{"compound": "trigonal KRbHg₇", "space_group": "#156", "method": "PBEsol", "density of states within about 0.4 eV of the Fermi level [states/eV per atom]": 0.356, "energy of mixing from Rb2Hg7 and K2Hg7 in the P-3m1 structure [meV/atom]": 1.330, "highest zone-centre vibration of the computed cell [cm⁻¹]": 158.2}
{"compound": "orthorhombic BC₂As", "space_group": "#25", "system": "neutral point defect V_B, biaxially strained by +1% in the (100) plane, cell of 32 atoms", "method": "PBE", "density of states within about 0.4 eV of the Fermi level [states/eV per atom]": 0.114}
{"compound": "cubic CoCuAl", "space_group": "#216", "system": "point defect Zn_Co, 1 out of 8", "method": "PBEsol", "density of states within about 0.4 eV of the Fermi level [states/eV per atom]": 0.988}
{"compound": "monoclinic Ta₂Nb₃TiC₆", "space_group": "#6", "method": "r²SCAN", "density of states within about 0.4 eV of the Fermi level [states/eV per atom]": 0.325}
{"compound": "CaF2-type nickel disilicide", "system": "point defect Zn_Ni, 12.5% Zn-doped", "method": "PBE", "density of states within about 0.4 eV of the Fermi level [states/eV per atom]": 0.318}
{"compound": "hexagonal TaMoS₂Se₂", "space_group": "#187", "system": "biaxially strained by -3% in the ordered crystal's own (0001) plane", "method": "rev-vdW-DF2", "remark": "doubtful", "density of states within about 0.4 eV of the Fermi level [states/eV per atom]": 0.451}
{"compound": "Heusler LiAg₂In", "system": "point defect Sn_Li, 1 out of 8", "method": "PBE", "density of states within about 0.4 eV of the Fermi level [states/eV per atom]": 0.278}
{"compound": "orthorhombic NbTi₃Si₄", "space_group": "#47", "system": "neutral point defect Ti_Si (site 1 of 2), simulation box of 32 atoms", "method": "PBE", "density of states within about 0.4 eV of the Fermi level [states/eV per atom]": 0.689}
{"compound": "monoclinic ordered Ta₀.₃₇₅Nb₀.₆₂₅N", "space_group": "#6", "system": "point defect Pb_Nb (site 5 of 5), 20% Pb-doped", "method": "WC", "density of states within about 0.4 eV of the Fermi level [states/eV per atom]": 0.265}
{"compound": "Sr3Ca5In2Bi2", "space_group": "Fmm2", "method": "PBE+SOC", "density of states within about 0.4 eV of the Fermi level [states/eV per atom]": 0.622}
{"compound": "cubic Si₇C", "space_group": "#215", "system": "point defect Ge_Si (next to 1 C), 1 out of 28", "method": "PBE+D3", "density of states within about 0.4 eV of the Fermi level [states/eV per atom]": 0.087}
{"compound": "Li4Fe4S4TeSe3", "space_group": "P3m1", "method": "PBE", "density of states within about 0.4 eV of the Fermi level [states/eV per atom]": 0.784, "energy of mixing from LiFeSSe and LiFeSTe in the P3m1 structure [meV/atom]": -7.195}
{"compound": "Mg2Sn", "space_group": "P-62m", "method": "LDA", "density of states within about 0.4 eV of the Fermi level [states/eV per atom]": 0.434}
{"compound": "hexagonal HfReS₂Se₂", "space_group": "#187", "system": "point defect Br_Se, ε_biaxial = +2.4%, strain plane (0001) in the ordered-cell basis, doping level 1/8", "method": "PBE", "density of states within about 0.4 eV of the Fermi level [states/eV per atom]": 0.458}
{"compound": "monoclinic HfZrTa₂Nb₂N₆", "space_group": "#8", "method": "r²SCAN", "density of states within about 0.4 eV of the Fermi level [states/eV per atom]": 0.316}
{"compound": "trigonal VSiC₂", "space_group": "#156", "system": "point defect Bi_V (site 2 of 2), 25% Bi-doped", "method": "PBE", "density of states within about 0.4 eV of the Fermi level [states/eV per atom]": 0.291}
{"compound": "orthorhombic Li₃Mg₃Ag₂", "space_group": "#38", "system": "neutral point defect Liᵢ, simulation box of 32 atoms", "method": "PBEsol", "density of states within about 0.4 eV of the Fermi level [states/eV per atom]": 0.348}
{"compound": "vacancy-ordered double perovskite Rb₂WCl₆", "system": "neutral point defect V_Rb, simulation box of 36 atoms", "method": "r2SCAN+SOC", "remark": "doubtful: the average over energy may be far from the value at the Fermi level itself, and can even change the other way", "density of states within about 0.4 eV of the Fermi level [states/eV per atom]": 0.654}
{"compound": "tetragonal ordered Hf₀.₅Zr₀.₅N", "space_group": "#123", "system": "neutral point defect Zr_Hf, biaxially strained by -0.8% in the (001) plane, cell of 32 atoms", "method": "PBEsol", "density of states within about 0.4 eV of the Fermi level [states/eV per atom]": 0.294}
{"compound": "tetragonal SnTe₂ (tin ditelluride)", "space_group": "#141", "system": "neutral point defect Sn_Te, simulation box of 24 atoms", "method": "LDA", "density of states within about 0.4 eV of the Fermi level [states/eV per atom]": 0.486}
{"compound": "cubic LiNiGa₂", "space_group": "#225", "system": "point defect Ru_Ni, 1 out of 8", "method": "PBEsol", "density of states within about 0.4 eV of the Fermi level [states/eV per atom]": 0.312}
{"compound": "monoclinic VCo₄Ni₃Si₄", "space_group": "#6", "system": "point defect Cu_Co (site 4 of 4), 12.5% Cu-doped", "method": "PBEsol", "density of states within about 0.4 eV of the Fermi level [states/eV per atom]": 0.788}
{"compound": "rock-salt lutetium monoselenide", "space_group": "#225", "method": "r²SCAN", "density of states within about 0.4 eV of the Fermi level [states/eV per atom]": 0.421}
{"compound": "orthorhombic TaTi₃Si₄", "space_group": "#47", "method": "revPBE", "density of states within about 0.4 eV of the Fermi level [states/eV per atom]": 0.603}
{"compound": "cubic Hf₄CN₃", "space_group": "#221", "system": "neutral point defect V_Hf (next to 2 C and 4 N), simulation box of 32 atoms", "method": "PBEsol", "density of states within about 0.4 eV of the Fermi level [states/eV per atom]": 0.220}
{"compound": "hexagonal TaSiC₂", "space_group": "#186", "system": "point defect N_C (next to 3 Si and 1 Ta), 1 out of 16", "method": "PBE", "density of states within about 0.4 eV of the Fermi level [states/eV per atom]": 0.405}
{"compound": "rhombohedral BiSbMnFeO₆", "space_group": "#146", "method": "PBEsol", "remark": "doubtful", "density of states within about 0.4 eV of the Fermi level [states/eV per atom]": 0.351, "spin polarisation near the Fermi level [%]": -91.21}
{"compound": "trigonal CuGaSe₂ (copper gallium diselenide)", "space_group": "#156", "system": "point defect Zn_Ga, 1 out of 9", "method": "PBE+D3(BJ)", "density of states within about 0.4 eV of the Fermi level [states/eV per atom]": 0.170}
{"compound": "tetragonal Zr₂TiN₃", "space_group": "#139", "system": "neutral point defect V_Zr, simulation box of 30 atoms", "method": "r²SCAN", "density of states within about 0.4 eV of the Fermi level [states/eV per atom]": 0.284}
{"compound": "rhombohedral Li₄CaCdGe₂", "space_group": "#166", "system": "point defect In_Ca, 1 out of 4", "method": "r²SCAN", "density of states within about 0.4 eV of the Fermi level [states/eV per atom]": 0.219}
{"compound": "HfTaCr4N6", "space_group": "P3m1", "method": "PBE", "remark": "not the ground state", "density of states within about 0.4 eV of the Fermi level [states/eV per atom]": 0.538, "spin polarisation near the Fermi level [%]": 29.70, "largest spin moment on one atom [μB]": 1.718}
{"compound": "monoclinic ordered Ta₀.₅Nb₀.₅N", "space_group": "#6", "method": "r²SCAN", "density of states within about 0.4 eV of the Fermi level [states/eV per atom]": 0.112}